binary-encounter-Bethe (BEB) theory on Hartree-Fock orbitals with an ωB97M-V threshold run on gaseous PO2(OH), name: hydroxodioxophosphorus (remark: not checked against measurements) finished: maximum total electron ionization cross section σ_max = 6.54 Å², electron energy at the ionization cross section maximum = 98 eV
binary-encounter-Bethe (BEB) theory on Hartree-Fock orbitals with an ωB97M-V threshold run on gaseous Bi(SH)2, name: bis(sulfanyl)bismuth (remark: not checked against measurements) finished: maximum total electron ionization cross section σ_max = 13.1 Å², electron energy at the ionization cross section maximum = 56 eV